Calculated properties

With r2SCAN+rVV10, we obtain for Sr-doped monoclinic Hf0.5Zr0.5O2 (P21/c) with Sr on 3.12% of cation sites and charge-compensating vacancies on 1.56% of O sites (+1% biaxial strain relative to the polar phase's (111) plane, lowest-energy orientation for this phase, one Zr16Hf15SrO63 SQS cell) a mean Born effective charge of Sr of 2.68 e, a mean Born effective charge of Hf of 5.18 e, a mean Born effective charge of Zr of 5.25 e and a mean Born effective charge of O of -2.61 e.